heavily doped InAs (F-43m) with 1.56% substitution of As by O ([O] = 2.8×10²⁰ cm⁻³), neutral dopant in a periodic supercell, lattice parameters fixed at undoped r2SCAN+rVV10 values, -43m site symmetry
functional: DFT (r2SCAN)
remark: not checked against measurements
average O nearest-neighbor distance: 2.320 Å
O displacement from the substitutional site: 0.00 Å
average distance from the original host atom to its nearest neighbors before substitution: 2.634 Å

GaAs (space group F-43m) doped with O to 1.4×10²¹ cm⁻³ (6.25% substitution of As), neutral dopant in a -43m configuration, repeated periodically, cell clamped at the dopant-free r2SCAN lattice
functional: DFT (r2SCAN)
remark: not checked against measurements
average O nearest-neighbor distance: 2.166 Å
O displacement from the substitutional site: 0.00 Å
average distance from the original host atom to its nearest neighbors before substitution: 2.454 Å